a collision-limit estimate on ωB97M(2)//PBE0-D3(BJ) run on the gas-phase reaction Cr(CO)5(NH3) → Cr(CO)4(NH3) + CO (remark: not checked against measurements) finished: log10 of an upper bound on the high-pressure rate constant in s⁻¹ at 200 °C = 1.8, log10 of an upper bound on the high-pressure rate constant in s⁻¹ at 300 °C = 4.8, log10 of an upper bound on the high-pressure rate constant in s⁻¹ at 400 °C = 6.9
HISS run on V_O–F complex near the a-HfO2/a-In3GaZn2O8 interface, 0.5 Å into the amorphous In3GaZn2O8 from interface 2 (remark: one site in one model; shallow levels aren't counted) finished: thermodynamically stable charge state for all Fermi levels in the gap of amorphous In3GaZn2O8 = 1 e
transition-state theory on ωB97M-V//PBE0-D3(BJ) run on gas-phase reaction AlMe2(OiPr) → AlHMe2 + Me2CO (remark: not checked against measurements; the saddle lies below the separated products) finished: log10 of the high-pressure-limit rate constant in s⁻¹ at 200 °C = -2.1, log10 of the high-pressure-limit rate constant in s⁻¹ at 300 °C = 0.6, log10 of the high-pressure-limit rate constant in s⁻¹ at 400 °C = 2.5
DFT-LDA run on monoclinic (P21/c) ZrO2 with Ce on 6.25% of the cation sites, clamped to the polar phase's (111) plane at +2% biaxial strain, in its own lowest orientation, one quasi-random Zr30Ce2O64 cell (remark: not checked against measurements) finished: total energy difference with respect to the Pca2_1 ferroelectric film = -6.8 meV per formula unit